compound  functional  calculated band gap Eg [eV]
2H delafossite CuInO2  HSE06  1.67